DFT results

PBEsol gives cubic V2CuSe4 (Fd-3m, #227) a net magnetization of 0.43 μB per atom.
Experiment gives unstrained RhTi (phase not stated) a band gap of 0 eV (a metal, no gap). PW91 predicts that tetragonal RhTi (P4/mmm, #123) (biaxially strained by +3.6% in the (001) plane, cell otherwise fixed) has a theoretical band gap Eg of 0.00 eV.